compound	case	theory	remark	core-level N 1s binding-energy shift (relative to N bonded to 2 H and C in gaseous APTES) [eV]	initial-state part of the N 1s shift (relative to N bonded to 2 H and C in gaseous APTES) [eV]	final-state (screening) part of the N 1s shift (relative to N bonded to 2 H and C in gaseous APTES) [eV]
hydroxylated monoclinic HfO2(-111), with 2.3 terminal OH and 2.3 bridging OH per nm²	N atom (bonded to 2 H and C, and to Hf of the surface) of intact adsorbed (3-aminopropyl)triethoxysilane, coverage 0.76 per nm²	r2SCAN ΔSCF on r2SCAN+rVV10 geometries	not checked against measurements; partly dissociated, with a bond stretched by over 18%; a bond of the surface opens	0.40	1.97	-1.57